Computed values

O vacancy close to the GaAs(110)/HfO₂ interface, 0.8 Å into the amorphous HfO2 from interface 1, the upper (110) face of GaAs against HfO2, at a site bonded to 1 Ga + 2 Hf by TASK (remark: one site in one model; shallow levels aren't counted) → most stable defect charge state with the Fermi energy at the valence-band maximum of GaAs 0.00 e, stable charge state at the CBM of GaAs -2 e
H interstitial near the interface of pseudomorphic In₀.₅Ga₀.₅P with GaAs(001), 0.4 Å from interface 1 on the GaAs side, binds 1 P when charged +1 and 1 Ga when charged -1 by hybrid DFT (HSE06) (remark: one site in one model; shallow levels aren't counted; its depth differs with its charge) → most stable defect charge state with the Fermi energy at the valence-band maximum of GaAs 1 e, stable charge state at the CBM of GaAs -1 e
Ga vacancy (V_Ga) near the Al₂O₃/Ga-terminated GaAs(001) interface, 0.8 Å deep in GaAs, measured from interface 1 (upper cation-terminated (001) face of GaAs against Al₂O₃), 2 As + 2 O neighbours by HISS (remark: one site in one model; shallow levels aren't counted; includes a wider rearrangement of the stack) → most stable defect charge state with the Fermi energy at the valence-band maximum of GaAs 1 e, stable charge state at the CBM of GaAs -3 e